First-principles data

Q: What does ωB97X-D3(BJ) give for gaseous WCp2I2?
A: The dipole moment is 7.18 D.

Q: What does r2SCAN give for Ti_Zn in ZnSe (ground-state structure at each charge state q) (remark: not checked against measurements)?
A: The transition level above valence band (+1/0) is 1.14 eV, the pressure coefficient of the transition level's height above the valence band (+1/0) is -7 meV/GPa and the pressure coefficient of the transition level's depth below the conduction band (+1/0) is 73 meV/GPa.
In experiments on ZnSe (F-43m), the defect level above the valence band is 1.75 eV (for Ti, donor (0/+), substitutional on cation site).

Q: What does RPBE on r2SCAN geometries give for amorphous Ni55W45 with one Ni atom replaced by B (average over sites) (remark: the same calculation in r2SCAN missed its lab check; a learned potential made the glass; some hops differ from the host atom's; only 2 sites gave a value; sites were chosen for an easy hop of the host's atom)?
A: The activation energy of the vacancy hop relative to Ni's own (barrier difference less binding) is -0.49 eV.

Task: estimate the DD-PBE0 on HSE06 geometries result for Mo_Zr in monoclinic ZrO2 (P2_1/c, No. 14) (charge +1, spin 1/2, about C1 symmetry, nucleus: O with 1 Mo at 2.09 Å and 3 Zr at 2.19 to 2.34 Å, 2.09 Å from the atom with the most spin).
Answer: isotropic ¹⁷O hyperfine coupling a 0.11 MHz, axial ¹⁷O hyperfine coupling b (A∥ = a + 2b) -5.62 MHz, quadrupole coupling eQVzz/h of ¹⁷O -2.93 MHz and net spin on the atom (in its Voronoi cell) 0.032 electrons